Calculated properties

formula, case, method, remark, quadrupole coupling C_Q of ⁶⁷Zn [MHz]
amorphous InGaZnO4 quenched at 3 K/ps, "Zn atom (bonded to 4 O; 3.23 Å from the defect) at an O vacancy holding one H (charge -1; as H on metal; the missing O was bonded to 1 Ga and 3 Zn; nearest metals Zn at 2.0 Å, Ga at 2.0 Å, In at 2.1 Å, Zn at 2.8 Å and Ga at 2.9 Å)", HSE06 on r2SCAN geometries, "such values missed their lab check; a learned potential made the glass; metals trap two of the electrons, and in HSE06 such forms are almost never as stable as charge +1", 15.0